formula & system & theory & calculated band gap [eV] \\
\hline
Ta4Rh & (110) film, about 10 Å thick ({310} on the underlying cubic axes), with Ti for the outermost Ta & HSE06 & 0.0 \\